HSE06 run on BaSr3Ti2Ge2O12 [Pn-3m] finished: net magnetic moment = 0.00 μB per atom